crystal	symmetry	functional	result
AgBi2PuO8	C2/m	r2SCAN	number of electrons in occupied 4d states per Ag atom 9.1; mean energy of the filled silver 4d states measured from the Fermi level -4.44 eV; number of electrons in occupied 6s states per Bi atom 1.7; mean energy of the filled bismuth 6s states measured from the Fermi level -8.58 eV; number of electrons in occupied 6p states per Bi atom 1.2; mean energy of the filled bismuth 6p states measured from the Fermi level -4.36 eV
zinc silicate-V	Imma	r2SCAN	number of electrons in occupied 3d states per Zn atom 9.9; centre of gravity of the occupied Zn 3d states with respect to the top of the valence band -4.72 eV; number of electrons in occupied 3p states per Si atom 0.9; centre of gravity of the occupied Si 3p states with respect to the top of the valence band -5.41 eV; number of electrons in occupied 2p states per O atom 5.3; centre of gravity of the occupied O 2p states with respect to the top of the valence band -3.68 eV
Y5PtBi2	Pnma	r2SCAN+rVV10	number of electrons in occupied 4d states per Y atom 2.0; mean energy of the filled yttrium 4d states measured from the Fermi level -2.09 eV; number of electrons in occupied 5d states per Pt atom 8.8; mean energy of the filled platinum 5d states measured from the Fermi level -3.85 eV; number of electrons in occupied 6s states per Bi atom 1.6; mean energy of the filled bismuth 6s states measured from the Fermi level -11.50 eV
GdCuW2O8	P-1	r2SCAN	number of electrons in occupied 5d states per Gd atom 1.1; centre of gravity of the occupied Gd 5d states with respect to the top of the valence band -5.21 eV; number of electrons in occupied 4f states per Gd atom 7.1; centre of gravity of the occupied Gd 4f states with respect to the top of the valence band -4.42 eV; number of electrons in occupied 3d states per Cu atom 9.7; centre of gravity of the occupied Cu 3d states with respect to the top of the valence band -0.65 eV
C15H10N2OS	P-1	r2SCAN+rVV10	number of electrons in occupied 2p states per C atom 2.7; centre of gravity of the occupied C 2p states with respect to the top of the valence band -4.95 eV; number of electrons in occupied 1s states per H atom 0.7; centre of gravity of the occupied H 1s states with respect to the top of the valence band -5.76 eV; number of electrons in occupied 2p states per O atom 4.2; centre of gravity of the occupied O 2p states with respect to the top of the valence band -4.62 eV
Au3Ge2Sb2	P-1	r2SCAN	number of electrons in occupied 5s states per Sb atom 1.8; mean energy of the filled antimony 5s states measured from the Fermi level -9.21 eV; number of electrons in occupied 5p states per Sb atom 3.3; mean energy of the filled antimony 5p states measured from the Fermi level -3.29 eV
calcium disilicide (CaSi2)	P4332	r2SCAN	number of electrons in occupied 3p states per Si atom 3.3; mean energy of the filled silicon 3p states measured from the Fermi level -3.85 eV
ordered In0.5Ga0.5S	I4/mcm	r2SCAN	number of electrons in occupied 5s states per In atom 1.6; centre of gravity of the occupied In 5s states with respect to the top of the valence band -3.28 eV; number of electrons in occupied 5p states per In atom 1.1; number of electrons in occupied 4s states per Ga atom 0.9; centre of gravity of the occupied Ga 4s states with respect to the top of the valence band -7.77 eV; number of electrons in occupied 4p states per Ga atom 1.7
VAgAl2	P4/mmm	r2SCAN	number of electrons in occupied 3d states per V atom 4.0; mean energy of the filled vanadium 3d states measured from the Fermi level -1.89 eV; number of electrons in occupied 4d states per Ag atom 9.7; mean energy of the filled silver 4d states measured from the Fermi level -6.14 eV; number of electrons in occupied 3p states per Al atom 2.4; mean energy of the filled aluminum 3p states measured from the Fermi level -3.97 eV
C11H7ClO3	P-1	r2SCAN+rVV10	number of electrons in occupied 3p states per Cl atom 5.1; centre of gravity of the occupied Cl 3p states with respect to the top of the valence band -2.88 eV
RbYGeSe3	P21/m	r2SCAN+rVV10	number of electrons in occupied 4p states per Rb atom 6.0; centre of gravity of the occupied Rb 4p states with respect to the top of the valence band -11.02 eV; number of electrons in occupied 4d states per Y atom 1.8; number of electrons in occupied 4s states per Ge atom 1.7; centre of gravity of the occupied Ge 4s states with respect to the top of the valence band -7.21 eV; number of electrons in occupied 4p states per Ge atom 2.2
Y3Pd7Si4	C2/m	r2SCAN	number of electrons in occupied 4d states per Y atom 2.1; mean energy of the filled yttrium 4d states measured from the Fermi level -2.82 eV; number of electrons in occupied 4d states per Pd atom 9.2; mean energy of the filled palladium 4d states measured from the Fermi level -3.71 eV; number of electrons in occupied 3p states per Si atom 2.9; mean energy of the filled silicon 3p states measured from the Fermi level -3.47 eV